{"compound": "Al₂P₂SnO₈", "space_group": "P-3", "method": "BEEF-vdW", "formation energy [eV per atom]": -1.81}